Simulation summary

With r²SCAN, we obtain for LaNi2BiAs in P4/nmm an enthalpy of formation of -0.67 eV/atom.
Calculations on LiAc2NpS5 (lithium actinium neptunium sulfide) in #36 with r²SCAN yield a Li–S nearest-neighbor distance of 2.38 Å, a Np–S nearest-neighbor distance of 2.70 Å and an Ac–S nearest-neighbor distance of 3.00 Å.
Calculations on Sn6SiO8 in P63mc with r²SCAN yield a r2SCAN gap without SOC of 2.09 eV.
With r²SCAN+rVV10, we obtain for SrYScTe4 (strontium yttrium scandium telluride) in #10 an elastic constant C46 of 7.8 GPa.
Calculations on KNaSeO4 in #82 with r²SCAN yield a hole effective mass in the ab plane of 35 m₀.
Calculations on Mg2NbCo5B2 (magnesium niobium cobalt boride) in #127 with r²SCAN yield a 4d-projected electron count per Nb site in the occupied bands of 4.4, an occupied Nb 4d band centre relative to E_F of -3.03 eV, a 3d-projected electron count per Co site in the occupied bands of 8.0, an occupied Co 3d band centre relative to E_F of -2.00 eV, a 2p-projected electron count per B site in the occupied bands of 2.8 and an occupied B 2p band centre relative to E_F of -4.28 eV.
Calculations on La4InSb2 in I-42d with r²SCAN+rVV10 yield a mean La Bader volume of 26.2 Å3, a mean In Bader volume of 41.5 Å3 and a mean Sb Bader volume of 42.0 Å3.
With r²SCAN, we obtain for ScZr2AuN (scandium zirconium gold nitride) in #123 a N(E_F) of 0.31 per eV per atom.